Computed values

Within r2SCAN+rVV10, Pb substituting for Al in Fe6GaAl (P4/mmm) (1 in 4) is found to have a near-Fermi-level density of states (DOS, window half-width ≈ 0.4 eV) of 0.450 states/eV per atom, a spin polarization near the Fermi level of -34.25 %, a net μ_spin per cell of 58.24 Bohr magnetons and a maximum spin magnetic moment on a single atom of 2.609 Bohr magnetons.

A (010)-oriented surface of monoclinic potassium dititanate (K2Ti2O5) (C2/m, monoclinic) (7.5 Å thick layer) was studied in r²SCAN, where its ionisation energy equals 5.72 eV.

Within PBEsol, the orthorhombic RuCo4Ni(010) surface (Amm2, orthorhombic) (6.3 Å thick layer) is found to have an electron work function of 4.60 eV.

Within HSE06, the (100) surface of BaIrSnGe (P4/nmm) (4.2 Å film) (remark: doubtful) is found to have a near-Fermi-level density of states (DOS, window half-width ≈ 0.2 eV) of 0.342 states/eV per atom.

Within v2-sregTM, a (10-10)-oriented film of CrPdP (around 11 Å in thickness) is found to have a calculated band gap Eg of 0.00 eV.

The Hf(Gd) defect in C15 GdIr2 (sublattice concentration 1/8) was studied in r2SCAN+SOC, where its near-Fermi-level density of states (DOS, window half-width ≈ 0.4 eV) equals 0.710 states/eV per atom, its net μ_spin per cell equals 49.08 Bohr magnetons, its maximum spin magnetic moment on a single atom equals 6.807 Bohr magnetons and its largest magnitude of the atomic orbital moment μL equals 0.043 Bohr magnetons.

Within HSE06, the tetragonal SrLa4Se5(110) surface (I4/mmm, tetragonal) (12.1 Å thick layer) is found to have a calculated band gap Eg of 0.00 eV.

tetragonal Co3Ni4Al7 (P4mm, tetragonal) was studied in PBEsol, where its formation energy per atom equals -0.65 eV/atom.

Within r²SCAN, a (010)-oriented film of SrAu2AgGe (t_film ≈ 9 Å, surface ∥ parent {100}_tet, Sn replacing the outermost Ge) is found to have an electron work function of 3.67 eV.

Pb substituting for Li in Na2LiRhH6 (Fm-3m) (1 in 4) was studied in GAM (remark: doubtful: the moment doesn't fit the electron count, so bands are partly filled on this k-mesh), where its net μ_spin per cell equals 0.739 Bohr magnetons and its maximum spin magnetic moment on a single atom equals 0.168 Bohr magnetons.

A (100)-oriented film of Ru4Ni3 (approx. thickness: 8 Å, orientation: {221} (parent cubic basis), substitution: Fe for outermost Ru) was studied in r²SCAN, where its total magnetic moment per atom equals 0.84 Bohr magnetons per atom.

Within r²SCAN, the neutral V(La) defect (next to 7 Pt) in orthorhombic La4Pt3Au (Pmm2, orthorhombic) (32-atom supercell, elemental reference states) is found to have a ΔEf of 3.11 eV.